crystal	space group	functional	cell volume per atom [Å^3/atom]
Sn₂Si₃C₂Ge₃	Cm, no. 8	DFT (PBE)	19.2
Co₂Pd₃PtNi₂	Amm2, no. 38	DFT (PBEsol)	12.7
InSnO₃Br	Pmmm, no. 47	DFT (PBE)	16.9
ScGaY₂N₄	Pm, no. 6	r2SCAN meta-GGA	15.3